First-principles data

[DFT-LDA] Ca2ZnWO6 [P2_1/c]: enthalpy of formation = -2.9 eV/atom
[DFT (PBEsol)] boron thiophosphate [I-4]: enthalpy of formation = -0.3 eV/atom
[MACE-MPA-0 (machine-learned potential)] BaAg2O2 [I4_1/amd]: enthalpy of formation = -1.2 eV/atom
[SevenNet-l3i5 (machine-learned potential)] BiSbSeTe2 [P2/m], sheet, 1 layer (remark: doubtful: it includes the strain energy of another functional's geometry): enthalpy of formation = -0.2 eV/atom
[DFT-LDA] HfZr2TiSe8 [P2/m] (remark: doubtful: it includes the strain energy of another functional's geometry): enthalpy of formation = -1.3 eV/atom
[DFT (PBEsol)] SnGe2SiO8 [C2]: enthalpy of formation = -1.9 eV/atom
[DFT (PBE)] Ca6SnPbO2 [Fm-3m]: enthalpy of formation = -1.6 eV/atom
[DFT (PBEsol)] SnGeSi2O8 [P-1]: enthalpy of formation = -2.2 eV/atom